First-principles data

Compound  Space group  Case  measured  Theory  Remark  Ionization potential [eV]
(001) rock salt RbF surface  -  8.6 Å thick  -  DFT-PBEsol  -  5.40
(10-10) InN surface  -  12.3 Å thick  -  DFT-HSE06  -  5.67
(11-20) hexagonal-diamond Ge surface  No. 194  6.0 Å film with H-terminated surfaces  -  DFT-HSE06  -  5.40
Si3CGe2  I-4m2  (100) surface, 3.7 Å film, hydrogen-capped  -  DFT-PBE  -  4.38
HfO2  -  slab cut parallel to the (100) plane, ca. 10 Å thick  -  HSE06@PBE  -  8.41
BN  -  Va(N)⁰ in a sheet, 32 atoms per supercell  -  DFT (LDA)  -  3.44
(100) B3N2As surface  No. 44  8.6 Å thick  -  DFT (LDA)  -  5.91
(11-20) ScGaAlN3 surface  No. 156  9.2 Å thick  -  HSEsol  -  5.09
(11-20) rosiaite-type CaSb2O6 surface  -  7.9 Å thick  -  DFT-PBEsol  -  7.16
tetradymite-type Sb2SeTe2  No. 166  atomically thin sheet, 2L  -  r²SCAN+D3(BJ)  -  4.80
In3Se2S  No. 8  atomically thin sheet, layer number N = 1  -  PBE+D3(BJ)  -  6.09
P-AuBr  -  atomically thin sheet, 2L  -  PBE+D3  -  5.03
Hf3S4Se2  Cm  sheet, 1 layer  -  PBE+D3(BJ)  -  5.88
Cu2SO4  No. 70  atomically thin sheet, layer number N = 1  -  rVV10  -  5.65
ordered InSe0.5S0.5  No. 160  atomically thin sheet, layer number N = 1  -  rVV10  doubtful  6.41
GeSn2S3Se3  No. 8  atomically thin sheet, layer number N = 1  -  DFT-r2SCAN  doubtful  6.20
(11-20) In2GaP2Sb surface  No. 156  8.5 Å thick  -  DFT-PBEsol  -  4.81
BiSbTe3  No. 160  atomically thin sheet, layer number N = 1  -  DFT (LDA)  -  5.32
(11-20) wurtzite AlAs surface  No. 186  10.0 Å thick  AlAs (F-43m): ionisation energy = 6 eV  DFT-r2SCAN  -  5.74
MgZnCl4  C2/m  sheet, 2 layers  -  DFT (LDA)  -  8.12
(110) ZnSe surface  -  15.9 Å thick  ionisation energy = 6.82 eV ((110) face, photothreshold)  HSE06@PBE  -  6.33
ZrO2  P42/nmc  (100) surface, 9.0 Å film  -  DFT-PBE  -  5.07
(11-20) wurtzite CdTe surface  -  6.9 Å thick  CdTe (F-43m): ionisation energy = 5.8 eV  DFT-PBEsol  -  5.48
Ge2SSe  -  sheet  -  HSE03  -  4.42
(11-20) SnGeSSe surface  No. 160  4.0 Å thick  -  PBE0@PBE  -  5.58
(001) AgReO4 surface  No. 88  11.3 Å thick  -  DFT-PBEsol  -  7.09
RbLaF4  R-3m  (11-20) surface, 6.2 Å film  -  DFT (LDA)  -  7.12
CaCdI4  No. 10  atomically thin sheet, 3L  -  PBE+D3(BJ)  -  6.46
(100) ordered Sn0.5Si0.5O2 surface  No. 31  5.9 Å thick  -  PBEsol+D3(BJ)  -  7.54
(11-20) InBP2 surface  No. 156  3.6 Å thick  -  DFT-r2SCAN  -  5.43
ilmenite-type MgGeO3  R-3  (0001) surface, 13.9 Å film  -  DFT (LDA)  -  6.20
BAs  No. 187  atomically thin sheet, 4L  -  HSE06@PBE  doubtful  5.20